Simulation summary

Compound & Symmetry & System & Functional & Remark & Result \\
\hline
CoGe$_2$Ir$_2$PdSi$_2$ & Pm, No. 6 & SL with (m, n) = (1, 1) & PBEsol & - & volume 14 Å³ per atom \\
NbNi$_3$ & P6$_3$/mmc, No. 194 & - & LDA & - & density of states within about 0.4 eV of the Fermi level 0.605 states/eV per atom \\
SbSnTi$_4$ & P$\bar{3}$m1, No. 164 & SL with (m, n) = (2, 2) & r2SCAN & - & energy of formation -0.4 eV per atom \\
CuPdSe$_4$ & P2/m, No. 10 & - & PBEsol+DMFT & - & largest lasting moment of a d shell in the paramagnet 0.048 μB; largest instantaneous moment of a d shell 0.941 μB; mass enhancement of the quasiparticles 1.035 \\
Se$_2$Si & I$\bar{4}$2d, No. 122 & - & r2SCAN & - & bulk modulus 25 GPa \\
AlInN$_4$Sc$_2$ & Pm, No. 6 & - & HSE06 & - & calculated band gap 2.9 eV \\
NbSTa & P2$_1$/m, No. 11 & SL with (m, n) = (2, 2) & GAM & doubtful: it includes the strain energy of another functional's geometry & energy of formation -0.4 eV per atom \\
NiPt$_2$ & I4/mmm, No. 139 & - & PBEsol & - & net moment 0.4 μB per atom \\
SeTaTe$_3$Zr & P3m1, No. 156 & - & r²SCAN+D3(BJ) & - & energy of formation -0.8 eV per atom \\
Au2NiGa & I4/mmm & - & PBEsol & - & volume 15 Å³ per atom \\
Ag$_2$AuS$_2$ & I4/mmm, No. 139 & - & r2SCAN & - & density of states within about 0.4 eV of the Fermi level 0.208 states/eV per atom \\
Co$_4$GaGe$_2$Li & P4/nmm, No. 129 & SL with (m, n) = (2, 2) & PBEsol & - & density of states within about 0.4 eV of the Fermi level 0.571 states/eV per atom; spin polarisation near the Fermi level 4.93 %; largest spin moment on one atom 0.375 μB \\
TiZnGa & P63/mmc & - & r2SCAN & - & bulk modulus 123 GPa \\
CdMgSe$_4$Zn$_2$ & Pmm2, No. 25 & - & PBEsol & - & mean electron mass 0.11 electron masses \\
FScSe & P4/nmm, No. 129 & - & PBEsol & - & hole mass (harmonic mean over directions) 0.432 m_e \\
O$_2$Sr & C2/c, No. 15 & - & r2SCAN & - & mean electron mass 1.05 electron masses \\
Bi$_2$CuIn$_4$NiPd$_2$ & P3m1, No. 156 & SL with (m, n) = (2, 2) & AM05 & doubtful: it includes the strain energy of another functional's geometry & energy of formation -0.1 eV per atom \\
GaInP$_2$ & P3m1, No. 156 & SL with (m, n) = (2, 2) & HSE06 & - & bulk modulus 75 GPa \\
LaYAs2Te2 & P21/m & 2 + 2 superlattice & MS-PBEl & - & energy of formation -1.3 eV per atom \\
yuanjiangite (AuSn) & - & - & MS0 & - & density of states within about 0.4 eV of the Fermi level 0.320 states/eV per atom \\
In2Ga2AsPSb2 & P2 & 1 + 1 superlattice & HSE12 & - & calculated band gap 0.6 eV \\
DyH$_3$ & P6$_3$/mmc, No. 194 & - & PBEsol & - & volume 9 Å³ per atom \\
Ca2MgGa7 & P-4m2 & - & r2SCAN & - & density of states within about 0.4 eV of the Fermi level 0.211 states/eV per atom \\
HISeZr & - & free-standing 2D crystal, bilayer, one layer rotated by 180°, Se directly above I & HSEsol & doubtful & electron affinity 2.4 eV \\
BaH$_2$Mg$_2$P$_2$Sr & P3m1, No. 156 & SL with (m, n) = (1, 1) & WC & - & mean electron mass 0.39 electron masses \\
GeNb$_5$RuSi & Pmm2, No. 25 & SL with (m, n) = (1, 1) & N12-SX & - & calculated band gap 0.0 eV \\
AuRhS$_2$ & P2/c, No. 13 & - & HSE06 & - & energy of formation -0.5 eV per atom \\
Ag$_2$AlGaS$_4$ & P3m1, No. 156 & SL with (m, n) = (1, 1) & PET-OMat-S (machine-learned potential) & - & volume 19 Å³ per atom \\
SnPtSSe3 & Cm & - & HSE12s & - & calculated band gap 1.2 eV \\
GeHf$_6$N$_2$Sn & Amm2, No. 38 & SL with (m, n) = (1, 1) & PET-OMat-S (machine-learned potential) & - & bulk modulus 151 GPa \\
CuHfRu$_2$ & P4/mmm, No. 123 & - & PET-OMAD-S (machine-learned potential) & - & energy of formation -0.2 eV per atom \\
MoPdPt & Cmmm, No. 65 & SL with (m, n) = (1, 1) & optB88-vdW & - & volume 15 Å³ per atom \\